## H loss from cyclo[C(CHCH)CHCHCHCHCH]* to the surface, giving cyclo[C(CHC)CHCHCHCHCH]* + H*, on Ru(10-11)
rev-vdW-DF2 results
breaking C-H bond distance at the TS: 1.57 Å
abs(ν_imag) at the TS, rigid slab: 734 1/cm
q_Bader(ads) at the TS: -0.86 e
ZPVE correction to the forward barrier height: -0.14 eV

## surface decomposition of CH3CH(CH3)NCCH2* to CH3C(CH3)NCCH2* + H* on the Si termination of NiSi2(111)
rev-vdW-DF2 results
breaking C-H bond distance at the TS: 1.66 Å
abs(ν_imag) at the TS, rigid slab: 705 1/cm
q_Bader(ads) at the TS: -2.09 e
ZPVE correction to the forward barrier height: -0.18 eV

## the reaction Mo((CH3)3CN)2(C2H5)Cl* → Mo((CH3)3CN)2(C2H4)Cl* + H* on Mo(110)
rev-vdW-DF2 results
breaking C-H bond distance at the TS: 1.45 Å
abs(ν_imag) at the TS, rigid slab: 938 1/cm
q_Bader(ads) at the TS: -1.91 e
ZPVE correction to the forward barrier height: -0.20 eV

## the reaction C2H6* → C2H5* + H* on Ir(111)
rev-vdW-DF2 results
breaking C-H bond distance at the TS: 1.52 Å
abs(ν_imag) at the TS, rigid slab: 852 1/cm
q_Bader(ads) at the TS: 0.08 e
ZPVE correction to the forward barrier height: -0.11 eV

## cyclo[CH(O)CHCHCHCH](ads) + O(ads) → cyclo[CCH(O)CHCHCH](ads) + OH(ads) on Rh(211)
rev-vdW-DF2 results
breaking C-H bond distance at the TS: 1.45 Å
forming H-O bond distance at the TS: 1.25 Å
abs(ν_imag) at the TS, rigid slab: 1622 1/cm
q_Bader(ads) at the TS: -1.26 e
ZPVE correction to the forward barrier height: -0.20 eV

## the reaction CH3N(CH)CH3* → CH3N(C)CH3* + H* on Co(0001)
rev-vdW-DF2 results
breaking C-H bond distance at the TS: 1.40 Å
abs(ν_imag) at the TS, rigid slab: 379 1/cm
q_Bader(ads) at the TS: -0.25 e

## surface reaction C2H5_ads → C2H4_ads + H_ads on single-crystal Ni(111)
rev-vdW-DF2 results
breaking C-H bond distance at the TS: 1.47 Å
abs(ν_imag) at the TS, rigid slab: 891 1/cm
q_Bader(ads) at the TS: -0.25 e
ZPVE correction to the forward barrier height: -0.13 eV

## reaction Cu(P(CH3)3)(acac)* → Cu(CH3C(O)CHC(CH2)O)(P(CH3)3)* + H* on Al-terminated θ-CuAl2(001), acac: acetylacetonate
rev-vdW-DF2 results
remark: a reactant or product has no intact minimum
breaking C-H bond distance at the TS: 1.70 Å
abs(ν_imag) at the TS, rigid slab: 1186 1/cm
q_Bader(ads) at the TS: -3.71 e
ZPVE correction to the forward barrier height: -0.22 eV